## Y$_{2}$VAsO$_{8}$ [I$\bar{4}$]
r²SCANh results
energy of mixing from YVO4 and YAsO4 in the I41/a structure: -1.478 meV/atom